Calculated properties

crystal & space group & functional & mean atomic volume [Å³ per atom] \\
\hline
HfNbTi2O8 & C222 & DFT (PBE) & 13 \\